First-principles data

gas-phase insertion WH2Cp2 + GeH2 → WH(GeH3)Cp2 / transition-state theory with Eckart tunneling on ωB97M-V//ωB97X-D3(BJ) (remark: this method missed its lab check on rates; overstated, as the saddle lies below the reactants; may be far slower at low pressure) / log10 of the ratio of reaction rate to collision rate at 100 °C in the high-pressure limit -1.5 / log10 of the ratio of reaction rate to collision rate at 200 °C in the high-pressure limit -2.2 / log10 of the ratio of reaction rate to collision rate at 300 °C in the high-pressure limit -2.7 / log10 of the ratio of reaction rate to collision rate at 400 °C in the high-pressure limit -3.0
gas-phase reaction MoOF4 + SiCl(OSiH3)3 → MoOClF3 + SiF(OSiH3)3, second reactant: a molecular model of a chloride; surface modeled: silica / transition-state theory with Eckart tunneling on ωB97M-V//ωB97X-D3(BJ) (remark: not checked against measurements) / log10 of the ratio of reaction rate to collision rate at 100 °C in the high-pressure limit -14.9 / log10 of the ratio of reaction rate to collision rate at 200 °C in the high-pressure limit -13.1 / log10 of the ratio of reaction rate to collision rate at 300 °C in the high-pressure limit -11.9 / log10 of the ratio of reaction rate to collision rate at 400 °C in the high-pressure limit -11.1
metathesis reaction HfF$_{4}$ + SnCl$_{4}$ → HfClF$_{3}$ + SnCl$_{3}$F in the gas phase / transition-state theory with Eckart tunneling on ωB97M-V//ωB97X-D3(BJ) (remark: not checked against measurements; overstated, as the saddle lies below the reactants) / log10 of the ratio of reaction rate to collision rate at 100 °C in the high-pressure limit -6.1 / log10 of the ratio of reaction rate to collision rate at 200 °C in the high-pressure limit -4.6 / log10 of the ratio of reaction rate to collision rate at 300 °C in the high-pressure limit -4.0 / log10 of the ratio of reaction rate to collision rate at 400 °C in the high-pressure limit -4.0
gas-phase oxidative addition Mo(EtCp)2 + CH3OH → MoH(CH3O)(EtCp)2 / transition-state theory with Eckart tunneling on ωB97M-V//ωB97X-D3(BJ) (remark: this method missed its lab check on rates; needs a change of spin, so may be far slower; another path, which needs no crossing of spins, may set the rate; may be far slower at low pressure) / log10 of the ratio of the singlet-path reaction rate to the collision rate at 100 °C in the high-pressure limit -14.3 / log10 of the ratio of the singlet-path reaction rate to the collision rate at 200 °C in the high-pressure limit -12.8 / log10 of the ratio of the singlet-path reaction rate to the collision rate at 300 °C in the high-pressure limit -11.7 / log10 of the ratio of the singlet-path reaction rate to the collision rate at 400 °C in the high-pressure limit -10.9
gas-phase abstraction Si(CH3)3(N(CH3)2) + CF3 → Si(CH3)3(N(CH2)(CH3)) + CHF3 / transition-state theory with Eckart tunneling on ωB97M-V//ωB97X-D3(BJ) / log10 of the ratio of reaction rate to collision rate at 100 °C in the high-pressure limit -6.3 / log10 of the ratio of reaction rate to collision rate at 200 °C in the high-pressure limit -6.1 / log10 of the ratio of reaction rate to collision rate at 300 °C in the high-pressure limit -6.0 / log10 of the ratio of reaction rate to collision rate at 400 °C in the high-pressure limit -5.9
gas-phase protolysis Sb(N(CH$_{3}$)$_{2}$)3 + CH$_{3}$OH → Sb(N(CH$_{3}$)$_{2}$)2(CH$_{3}$O) + HN(CH$_{3}$)$_{2}$ / transition-state theory with Eckart tunneling on ωB97M-V//ωB97X-D3(BJ) (remark: this method missed its lab check on rates) / log10 of the ratio of reaction rate to collision rate at 100 °C in the high-pressure limit -7.3 / log10 of the ratio of reaction rate to collision rate at 200 °C in the high-pressure limit -7.0 / log10 of the ratio of reaction rate to collision rate at 300 °C in the high-pressure limit -6.7 / log10 of the ratio of reaction rate to collision rate at 400 °C in the high-pressure limit -6.5
vapor-phase conversion of WBr5 to W(N(CH3)2)Br4 by protonolysis with HN(CH3)2 (byproduct HBr) / transition-state theory with Eckart tunneling on ωB97M-V//ωB97X-D3(BJ) (remark: this method missed its lab check on rates; strong spin-orbit coupling is left out) / log10 of the ratio of reaction rate to collision rate at 100 °C in the high-pressure limit -9.0 / log10 of the ratio of reaction rate to collision rate at 200 °C in the high-pressure limit -8.4 / log10 of the ratio of reaction rate to collision rate at 300 °C in the high-pressure limit -7.9 / log10 of the ratio of reaction rate to collision rate at 400 °C in the high-pressure limit -7.5
metathesis reaction Al(CH$_{3}$)$_{2}$Cl + GeH$_{4}$ → AlH(CH$_{3}$)Cl + GeH$_{3}$CH$_{3}$ in the gas phase / transition-state theory with Eckart tunneling on ωB97M-V//ωB97X-D3(BJ) (remark: not checked against measurements) / log10 of the ratio of reaction rate to collision rate at 100 °C in the high-pressure limit -22.1 / log10 of the ratio of reaction rate to collision rate at 200 °C in the high-pressure limit -18.4 / log10 of the ratio of reaction rate to collision rate at 300 °C in the high-pressure limit -16.0 / log10 of the ratio of reaction rate to collision rate at 400 °C in the high-pressure limit -14.2
gas-phase oxidative addition Rh(C2H4)2(acac) + N2H4 → Rh(C2H4)2(acac)(NH2)2, acac: acetylacetonate / transition-state theory with Eckart tunneling on ωB97M-V//ωB97X-D3(BJ) (remark: this method missed its lab check on rates; spin-contaminated; may be far slower at low pressure) / log10 of the ratio of reaction rate to collision rate at 100 °C in the high-pressure limit -34.7 / log10 of the ratio of reaction rate to collision rate at 200 °C in the high-pressure limit -28.5 / log10 of the ratio of reaction rate to collision rate at 300 °C in the high-pressure limit -24.3 / log10 of the ratio of reaction rate to collision rate at 400 °C in the high-pressure limit -21.4
gas-phase abstraction Sc(acac)3 + OH → Sc(CH3C(O)CHC(CH2)O)(acac)2 + H2O, acac: acetylacetonate / transition-state theory with Eckart tunneling on ωB97M-V//ωB97X-D3(BJ) (remark: not checked against measurements; overstated, as the saddle lies below the reactants) / log10 of the ratio of reaction rate to collision rate at 100 °C in the high-pressure limit -2.8 / log10 of the ratio of reaction rate to collision rate at 200 °C in the high-pressure limit -3.1 / log10 of the ratio of reaction rate to collision rate at 300 °C in the high-pressure limit -3.2 / log10 of the ratio of reaction rate to collision rate at 400 °C in the high-pressure limit -3.3